Simulation summary

hybrid DFT (HSE06) run on ordered Cd0.75Hg0.25Te (11-20) [P3m1, No. 156], thickness t = 6.9 Å finished: theoretical E_gap = 2.3 eV; vs measured: Cd0.75Hg0.25Te (alloy, F-43m): optical gap = 1.03 eV (film, electrodeposited, annealed at 300 C, optical absorption)